Simulation summary

formula, symmetry, case, functional, result
Cs2KCuF6, "Fm-3m, no. 225", "-2.4% biaxial strain in the (111) plane, other dimensions held", HSE12, magnetization M 0.20 μB/atom
Ca2La4PdPt5, "I4/mmm, no. 139", -, HSE06, V/N 23.7 Å³/atom
CaTiZnGa, "F-43m, no. 216", -, SCAN+rVV10, V/N 19.1 Å³/atom
Al2PTaO8, "Cmmm, no. 65", -, M06-SX, calculated smallest valence-to-conduction band gap at the same k-point 3.701 eV